Computed values

corundum (Al2O3), pair made of a carbon-on-aluminum substitution and a silicon-on-aluminum substitution, charge 0, atom: Si with 6 O at 1.76 to 1.87 Å, part of the defect / r²SCAN / ground-state Bader charge of Si: 3.22 e
clean β-Si3N4(10-10) surface, Si atom (in SiH3; bonded to 3 H, and to N of the surface) of reacted SiH4 (split into SiH3 (on N) and H (on Si)), at a coverage of 0.76/nm² / r²SCAN on r²SCAN+rVV10 geometries (remark: other products may be lower) / Bader charge on Si in the ground state: 2.73 e / atoms-in-molecules (AIM) charge on Si with the core vacancy present and its charge counted: 2.06 e / adsorbate Bader electron gain in the core-hole state (overstates charge transfer): 0.36
adsorbate-free Al (111) facet, Si atom (bonded to 2 H and 2 I, and to Al of the surface) of intact adsorbed SiH2I2, at a coverage of 0.91/nm² / r²SCAN on r²SCAN+rVV10 geometries / Bader charge on Si in the ground state: 1.14 e / atoms-in-molecules (AIM) charge on Si with the core vacancy present and its charge counted: 0.55 e / adsorbate Bader electron gain in the core-hole state (overstates charge transfer): 0.65
clean TiN(100) slab, Si atom (in C4H12NSi; bonded to 2 H and N, and to N of the surface) of the adsorbed product of the step SiH2(NHtBu)2 → SiH2(NHtBu)* + NHtBu*, at a coverage of 0.86/nm² / r²SCAN on r²SCAN+rVV10 geometries (remark: the program warned about the relaxation's electronic state; the product may have lower forms; the hole is probably overscreened in this small cell) / atoms-in-molecules (AIM) charge on Si with the core vacancy present and its charge counted: 2.13 e / adsorbate Bader electron gain in the core-hole state (overstates charge transfer): 0.85
clean CoSi2(111) surface with Si–Co–Si trilayer termination, surface Si atom (bonded to 3 Co and Si, and to Si of the adsorbate; level with the adsorbate-free surface's top heavy atom) beside reacted SiI4 (split into I2Si (on Co and Si) and 2 × I (on Co and Si)), at a coverage of 0.91/nm² / r²SCAN on r²SCAN+rVV10 geometries (remark: other products may be lower) / Bader charge on Si in the ground state: 0.57 e / atoms-in-molecules (AIM) charge on Si with the core vacancy present and its charge counted: -0.52 e
a-SiO2 terminated by OSi(CH3)3 (2.1 nm⁻²) and OH (2.1 nm⁻²), surface Si atom (bonded to O and 2 C, and to O of the adsorbate; 1.7 Å below the adsorbate-free surface's top heavy atom) beside reacted butanal (turned into C5H11O (with CH3 from the slab, on Si)), at a coverage of 0.69/nm² / r²SCAN on r²SCAN+rVV10 geometries (remark: one small patch, and a learned potential made the glass; the surface is metastable, as it has a lower form; other products may be lower) / Bader charge on Si in the ground state: 3.00 e / atoms-in-molecules (AIM) charge on Si with the core vacancy present and its charge counted: 2.58 e
interstitially incorporated Si in amorphous Ru50Zr50, optimized from starting points in the largest free-volume pockets, avg. over sites / r²SCAN (remark: a learned potential made the glass) / net Bader charge on Si in the relaxed resting position: -0.83 e / atoms-in-molecules (AIM) volume of Si at its stable site: 18.3 Å³ / Si magmom, relaxed site: 0 Bohr magnetons / nearest-neighbour distance from Si at its equilibrium position: 2.40 Å
4H-SiC (P63mc), pair made of an oxygen-on-carbon substitution and a scandium-on-silicon substitution, 4H polytype, charge -1, on the C site with 4 Si at 1.88 to 1.90 Å and the Si site with 4 C at 1.88 to 1.89 Å, atom: Si with 1 O at 1.67 Å and 3 C at 1.84 to 1.89 Å, 1.7 Å from the defect / r²SCAN / ground-state Bader charge of Si: 2.84 e / Bader charge difference Δq of Si (defective minus pristine crystal): 0.10 e
silicon (100) surface (2×1) whose dimers each carry one hydrogen atom and one NH2 group, with all the groups on the same side of the row, surface Si atom (bonded to 2 Si, and to F and N of the adsorbate; 3.0 Å below the adsorbate-free surface's top heavy atom) beside reacted NF3 (split into N (on Si) and 3 × F (on Si)), at a coverage of 0.85/nm² / r²SCAN on r²SCAN+rVV10 geometries (remark: other products may be lower) / Bader charge on Si in the ground state: 1.53 e / atoms-in-molecules (AIM) charge on Si with the core vacancy present and its charge counted: 0.78 e
adsorbate-free W (110) facet, Si atom (in SiH; bonded to H, and to 4 W of the surface) of the adsorbed product of the step SiH2* → SiH* + H* (earlier: SiH4 dissociates at its bond to H, then the fragment gives H to the face), at a coverage of 0.88/nm² / r²SCAN on r²SCAN+rVV10 geometries (remark: the product may have lower forms) / Bader charge on Si in the ground state: 0.35 e / atoms-in-molecules (AIM) charge on Si with the core vacancy present and its charge counted: -0.41 e / adsorbate Bader electron gain in the core-hole state (overstates charge transfer): 1.42